DFT results

Crystal, Space group, Case, Method, Remark, Result
KAg2PSe4, "I-42m, #121", -, SevenNet-l3i5 (machine-learned potential), -, atomic volume 27.2 Å3/atom
Sc3Co2Ga, "P4/mmm, #123", -, HSE, -, net magnetization 0.23 μ_B/atom
LaOsSi3, I4mm, -, r²SCAN, -, atomic volume 18.4 Å3/atom
Ga7Sb5As2, "R3m, #160", at a pressure of 1 GPa, GGA-PBEsol, without LO-TO splitting, highest optical phonon frequency at Γ 256 cm⁻¹